Simulation summary

At the vdW-DF-C09 level, the V_N[0] defect in Ba1 La1 N1 O1 (Pmc21, no. 26) (32-atom supercell, elemental reference states) (remark: doubtful: it includes the strain energy of another functional's geometry) shows a formation enthalpy of 3.36 eV.
According to vdW-DF, the Hf_Ta[0] defect in Hf2 N1 Ta1 Ti1 (P4/mmm, no. 123) (30-atom supercell, elemental reference states) (remark: doubtful: it includes the strain energy of another functional's geometry) has a formation enthalpy of 0.12 eV.
At the r2SCAN meta-GGA level, the V_O[0] defect (6-fold site) in Mg6 O8 Ti1 (Fm-3m, no. 225) (30-atom supercell, elemental reference states) shows a formation enthalpy of 7.35 eV.
At the mBEEF level, a neutral Pt vacancy in BaMg2PtSi (I4mm) (25-atom cell, from the pure elements) (remark: doubtful: it includes the strain energy of another functional's geometry) shows a formation enthalpy of 2.25 eV.